{"formula": "Ca₂VIr₃ (101̄0)", "sg": "P6₃/mmc", "case": "9.5 Å thick", "xc": "vdW-DF-cx", "electronic density of states near the Fermi level (within about 0.2 eV) [states/eV per atom]": 0.638}
{"formula": "NbRu2NiAl2", "sg": "Amm2", "case": "(010) surface, 8.4 Å film", "xc": "r2SCAN", "electronic density of states near the Fermi level (within about 0.2 eV) [states/eV per atom]": 0.566}
{"formula": "GdScGe (100)", "sg": "I4/mmm", "case": "4.2 Å thick", "xc": "HSE12s", "remark": "doubtful", "electronic density of states near the Fermi level (within about 0.2 eV) [states/eV per atom]": 0.494, "DOS spin polarization near E_F [%]": 97.05}
{"formula": "Au₃GeSb (010)", "sg": "P1̄", "case": "6.2 Å thick", "xc": "r2SCAN", "electronic density of states near the Fermi level (within about 0.2 eV) [states/eV per atom]": 0.380}
{"formula": "Cu₂SiSe₄", "sg": "I4̄2m", "xc": "PBEsol", "electronic density of states near the Fermi level (within about 0.2 eV) [states/eV per atom]": 0.727, "shear modulus (VRH average) [GPa]": 13.06, "Young's modulus E in the Hill approximation [GPa]": 35.54, "elastic constant C11 [GPa]": 46.75, "elastic constant C12 [GPa]": 33.24, "elastic constant C13 [GPa]": 43.16}
{"formula": "Ti₂TaRh₃ (110)", "sg": "P4/mmm", "case": "4.1 Å thick", "xc": "r2SCAN", "electronic density of states near the Fermi level (within about 0.2 eV) [states/eV per atom]": 0.988}
{"formula": "Sr₂Mg₆Zn₃ (101̄0)", "sg": "P6̄2m", "case": "7.4 Å thick", "xc": "HSE06", "electronic density of states near the Fermi level (within about 0.2 eV) [states/eV per atom]": 0.705}
{"formula": "Cr₄Al (110)", "sg": "I4/m", "case": "18.1 Å thick", "xc": "rMGGAC", "electronic density of states near the Fermi level (within about 0.2 eV) [states/eV per atom]": 0.582}
{"formula": "CdSn₄Te₅", "sg": "I4/m", "xc": "optB86b-vdW", "electronic density of states near the Fermi level (within about 0.2 eV) [states/eV per atom]": 0.129}
{"formula": "Pt₄In", "sg": "Imma", "xc": "PBEsol", "electronic density of states near the Fermi level (within about 0.2 eV) [states/eV per atom]": 0.648}
{"formula": "Sc₄CoNi₃", "sg": "P4/mmm", "xc": "PBEsol", "electronic density of states near the Fermi level (within about 0.2 eV) [states/eV per atom]": 0.641, "DOS spin polarization near E_F [%]": 2.80, "maximum site-projected spin moment [μ_B]": 0.435}
{"formula": "Mg₃Pt₂PdGa₃", "sg": "P6̄2m", "xc": "r2SCAN+D3(BJ)-ATM", "electronic density of states near the Fermi level (within about 0.2 eV) [states/eV per atom]": 0.358}
{"formula": "AgCuAl4", "sg": "P3m1", "case": "(11-20) surface, 7.1 Å film", "xc": "HISS", "remark": "doubtful", "electronic density of states near the Fermi level (within about 0.2 eV) [states/eV per atom]": 0.271}
{"formula": "Ti₅Cr", "sg": "Cmmm", "xc": "r2SCAN", "electronic density of states near the Fermi level (within about 0.2 eV) [states/eV per atom]": 1.119}
{"formula": "SrPtCuAl₅ (010)", "sg": "Imm2", "case": "7.3 Å thick", "xc": "BEEF-vdW", "remark": "doubtful", "electronic density of states near the Fermi level (within about 0.2 eV) [states/eV per atom]": 0.586}
{"formula": "ThIrAl", "sg": "P6̄2m", "xc": "r2SCAN+D3(BJ)", "electronic density of states near the Fermi level (within about 0.2 eV) [states/eV per atom]": 0.526}